Simulation summary

r2SCAN+rVV10 run on Co_2 cluster on 1L-MoSe2, lowest-energy flat-lying configuration (remark: an atom lies within the surface; the flat form isn't level) finished: shortest Co-Co distance within the cluster = 2.48 Å, shortest distance to a surface Mo atom = 2.18 Å, net Bader charge on the cluster = 0.45 e, net Hirshfeld spin moment on the cluster = 2.0 μB, adhesion energy against the free cluster frozen in this shape (positive if bound) = 2.86 eV
r2SCAN+rVV10 run on Co_5 on F-terminated TiN(111), F filling every site of the next N layer, most stable 3D or vertical isomer (remark: an idealized termination) finished: shortest Co-Co distance within the cluster = 2.26 Å, shortest distance to a surface F atom = 2.05 Å, net Bader charge on the cluster = 0.74 e, net Hirshfeld spin moment on the cluster = 10.1 μB, adhesion energy against the free cluster frozen in this shape (positive if bound) = 0.79 eV
RPBE run on 6-atom cobalt cluster on the (0001) surface of cobalt, lowest-energy flat-lying configuration finished: shortest Co-Co distance within the cluster = 2.43 Å, shortest distance to a surface Co atom = 2.33 Å, net Bader charge on the cluster = 0.09 e, net Hirshfeld spin moment on the cluster = 11.7 μB, adhesion energy against the free cluster frozen in this shape (positive if bound) = 11.14 eV
r2SCAN+rVV10 run on Co_5/SiO2(101) (α-cristobalite, 4.9 Si-CH3 nm⁻²), lowest-energy flat-lying configuration (remark: may include a change of the surface itself; a lower flat form between the capping groups may have been missed; the flat form isn't level) finished: shortest Co-Co distance within the cluster = 2.27 Å, shortest distance to a surface H atom = 2.13 Å, net Bader charge on the cluster = 0.06 e, net Hirshfeld spin moment on the cluster = 10.8 μB, adhesion energy against the free cluster frozen in this shape (positive if bound) = 0.63 eV
r2SCAN+rVV10 run on Co_4 cluster on the clean NiAl(110) surface, lowest-energy flat-lying configuration finished: shortest Co-Co distance within the cluster = 2.37 Å, shortest distance to a surface Ni atom = 2.34 Å, net Bader charge on the cluster = -1.33 e, net Hirshfeld spin moment on the cluster = 8.2 μB, adhesion energy against the free cluster frozen in this shape (positive if bound) = 8.57 eV
DFT (PBEsol) run on Co cluster with 4 atoms on Ti(0001), most stable 3D or vertical isomer (remark: includes a change of the slab's own moment; the program warned about an electronic state; the slab's magnetism may be an artefact) finished: shortest Co-Co distance within the cluster = 2.26 Å, shortest distance to a surface Ti atom = 2.26 Å, net Hirshfeld spin moment on the cluster = 3.1 μB, adhesion energy against the free cluster frozen in this shape (positive if bound) = 11.46 eV
DFT (PBEsol) run on Co 2-atom cluster on the bare (001) face of tetragonal W2N (β-Mo2N-type), most stable isomer identified, with any surface reaction (remark: it reacts with the surface, and a lower structure may well be missing; the surface is metastable, as it has a lower form) finished: shortest Co-Co distance within the cluster = 2.42 Å, shortest distance to a surface N atom = 1.81 Å, net Bader charge on the cluster = -0.71 e, net Hirshfeld spin moment on the cluster = 0.0 μB, adhesion energy against the free cluster frozen in this shape (positive if bound) = 9.48 eV
r2SCAN+rVV10 run on Co_3 cluster on the clean ZrN(100) surface, lowest-energy flat-lying configuration (remark: its magnetic state differs between methods) finished: shortest Co-Co distance within the cluster = 2.37 Å, shortest distance to a surface N atom = 1.89 Å, net Bader charge on the cluster = -0.67 e, net Hirshfeld spin moment on the cluster = 5.4 μB, adhesion energy against the free cluster frozen in this shape (positive if bound) = 6.57 eV
r2SCAN+rVV10 run on Co_3 on clean monoclinic HfO2(-111), most stable 3D or vertical isomer (remark: the heaped form may be barely stable, or a saddle) finished: shortest Co-Co distance within the cluster = 2.20 Å, shortest distance to a surface O atom = 1.87 Å, net Bader charge on the cluster = 0.29 e, net Hirshfeld spin moment on the cluster = 5.3 μB, adhesion energy against the free cluster frozen in this shape (positive if bound) = 3.91 eV
r2SCAN+rVV10 run on a 5-atom Co cluster on Ag(111), lowest flat-lying form finished: shortest Co-Co distance within the cluster = 2.34 Å, shortest distance to a surface Ag atom = 2.58 Å, net Bader charge on the cluster = 0.60 e, net Hirshfeld spin moment on the cluster = 10.5 μB, adhesion energy against the free cluster frozen in this shape (positive if bound) = 6.76 eV
r2SCAN+rVV10 run on a 6-atom Co cluster on Cu(100), lowest heaped or upright form finished: shortest Co-Co distance within the cluster = 2.27 Å, shortest distance to a surface Cu atom = 2.38 Å, net Bader charge on the cluster = 0.49 e, net Hirshfeld spin moment on the cluster = 12.2 μB, adhesion energy against the free cluster frozen in this shape (positive if bound) = 11.05 eV
r2SCAN+rVV10 run on Co cluster with 2 atoms on Mo(110), lowest-energy flat-lying configuration (remark: its magnetic state differs between methods) finished: shortest Co-Co distance within the cluster = 2.54 Å, shortest distance to a surface Mo atom = 2.41 Å, net Bader charge on the cluster = -0.48 e, net Hirshfeld spin moment on the cluster = 3.8 μB, adhesion energy against the free cluster frozen in this shape (positive if bound) = 7.01 eV
r2SCAN+rVV10 run on Co_2 cluster on the clean GaN(10-10) surface, lowest-energy flat-lying configuration finished: shortest Co-Co distance within the cluster = 2.11 Å, shortest distance to a surface N atom = 1.92 Å, net Bader charge on the cluster = 0.52 e, net Hirshfeld spin moment on the cluster = 4.2 μB, adhesion energy against the free cluster frozen in this shape (positive if bound) = 4.47 eV
r2SCAN+rVV10 run on Co_4 cluster on the clean MgO(100) surface, most stable 3D or vertical isomer finished: shortest Co-Co distance within the cluster = 2.20 Å, shortest distance to a surface O atom = 1.86 Å, net Bader charge on the cluster = -0.29 e, net Hirshfeld spin moment on the cluster = 7.8 μB, adhesion energy against the free cluster frozen in this shape (positive if bound) = 3.41 eV
r2SCAN+rVV10 run on Co_4/(2×2)-O/Ru(0001) (θ_O = 0.25 ML, O at hcp sites), most stable 3D or vertical isomer (remark: the slab's magnetism may be an artefact) finished: shortest Co-Co distance within the cluster = 2.29 Å, shortest distance to a surface O atom = 1.92 Å, net Bader charge on the cluster = 1.21 e, net Hirshfeld spin moment on the cluster = 8.4 μB, adhesion energy against the free cluster frozen in this shape (positive if bound) = 8.27 eV
DFT (PBEsol) run on Co cluster with 5 atoms on Rh(111), lowest-energy flat-lying configuration finished: shortest Co-Co distance within the cluster = 2.33 Å, shortest distance to a surface Rh atom = 2.38 Å, net Bader charge on the cluster = 0.91 e, net Hirshfeld spin moment on the cluster = 10.1 μB, adhesion energy against the free cluster frozen in this shape (positive if bound) = 12.46 eV